Task: estimate the PBEsol result for NbWV2O8 (space group Cmm2) (ferromagnetic) (remark: doubtful).
Answer: largest single-site spin moment (m_max) 1.417 μB

Q: What does r2SCAN give for Mg (space group Fm-3m)?
A: The stiffness matrix element C44 is 29.88 GPa, the ν_VRH is 0.318, the v_L (polycrystal) is 5.860 km/s, the transverse wave speed c_T in a polycrystalline solid is 3.029 km/s and the Debye characteristic temperature from elastic data is 357.3 K.
Measurements on Mg (P63/mmc) find a Poisson's ratio of 0.28 (polycrystal, 293 K), a longitudinal speed of sound of 5770 m/s (mean value), a transverse speed of sound of 3.1 km/s (293 K) and a Debye temperature of 396 K (calorimetric, low-temperature specific heat).

Q: What does PBE give for Cs2SnBr6 (space group Fm-3m)?
A: The lowest zone-centre optic mode frequency (negative when imaginary) is 22.22 1/cm.

Q: What does MACE-MPA-0 (machine-learned potential) give for TiNiSi2 (space group P4/mmm)?
A: The G_Hill is 65.39 GPa, the Young's modulus (Voigt–Reuss–Hill average) is 175.7 GPa, the stiffness matrix element C11 is 247.1 GPa, the stiffness matrix element C12 is 164.3 GPa, the stiffness matrix element C13 is 148.4 GPa and the stiffness matrix element C33 is 268.9 GPa.